{"compound": "KLuSnO4", "space_group": "P2_1/c", "method": "r²SCAN+rVV10", "mean atomic volume [A^3/atom]": 13.5}